Computed values

| formula | symmetry | case | method | result |
|---|---|---|---|---|
| orthorhombic ordered Cd0.25Zn0.75Se0.25Te0.75 | Amm2 | -0.5% (010) biaxial strain | PBEsol | energy relative to the unstrained cell 0.400 meV/atom; mean in-plane stress, positive in tension -0.459 GPa |
| rhombohedral RbAg2RhF6 | R-3 | +0.8% (11-20) biaxial strain | r2SCAN+D3(BJ)-ATM+SOC | energy relative to the unstrained cell 0.260 meV/atom; mean in-plane stress, positive in tension 0.322 GPa |
| tetragonal PtAu4 | I4/m | +1.5% (100) biaxial strain | PET-OMAD-S (machine-learned potential) | energy relative to the unstrained cell 2.044 meV/atom; mean in-plane stress, positive in tension 1.382 GPa |
| tetragonal ordered Sn0.25Ge0.75 | P-4m2 | sheared by +2.25% between the [110] and [001] axes | GFN1-xTB (tight binding) | energy relative to the unstrained cell 1.374 meV/atom; shear stress 0.723 GPa |
| monoclinic PtSSe | C2/m | +2.4% biaxial strain parallel to (100), zero out-of-plane strain | optPBE-vdW | energy relative to the unstrained cell 13.59 meV/atom; mean in-plane stress, positive in tension 3.946 GPa |
| B3 MgSe | - | +3% (110) biaxial strain | PBEsol | energy relative to the unstrained cell 11.04 meV/atom; mean in-plane stress, positive in tension 2.289 GPa |
| AlAs | - | sheared by +1.5% between the [001] and [110] axes | GFN1-xTB (tight binding) | energy relative to the unstrained cell 0.568 meV/atom; shear stress 0.571 GPa |
| monoclinic TlCdFBr2 | P21/m | -0.5% (001) biaxial strain | r2SCAN+rVV10 | energy relative to the unstrained cell 0.169 meV/atom; mean in-plane stress, positive in tension -0.199 GPa |
| tetragonal Ba2Zn2AsSbF2 | P4mm | -1.5% uniaxial deformation along [100] | PET-MAD-S 1.6 (machine-learned potential) | energy relative to the unstrained cell 1.281 meV/atom; uniaxial stress, positive in tension -1.206 GPa |
| hexagonal AgAuAl2O4 | P-6m2 | +3% uniaxial deformation along [0001] | r2SCAN+D3(BJ) | energy relative to the unstrained cell 13.70 meV/atom; uniaxial stress, positive in tension 13.47 GPa |
| trigonal MgCdZnO3 | P3m1 | -1.5% uniaxial deformation along [1-100] | MACE-MPA-0 (machine-learned potential) | energy relative to the unstrained cell 0.891 meV/atom; uniaxial stress, positive in tension -1.348 GPa |
| tetragonal SrCu2Te2 | I4/mmm | -2.4% uniaxial deformation along [100] | r²SCAN | energy relative to the unstrained cell 4.241 meV/atom; uniaxial stress, positive in tension -2.342 GPa |
| hexagonal GaBr2I | P63/mmc | -1% (11-20) biaxial strain | PET-OMat-S (machine-learned potential) | energy relative to the unstrained cell 0.589 meV/atom; mean in-plane stress, positive in tension -0.193 GPa |
| In2Al2P3Sb | R3m | -1% biaxial strain in the (11-20) plane | PBEsol | energy relative to the unstrained cell 2.064 meV/atom; mean in-plane stress, positive in tension -1.332 GPa |
| tetragonal CaWO4 | I41/a | +3% uniaxial deformation along [001] | SevenNet-l3i5 (machine-learned potential) | energy relative to the unstrained cell 3.043 meV/atom; uniaxial stress, positive in tension 2.306 GPa |
| tetragonal Ba2Sb | I4/mmm | -0.5% uniaxial deformation along [110] | r²SCAN | energy relative to the unstrained cell 0.124 meV/atom; uniaxial stress, positive in tension -0.207 GPa |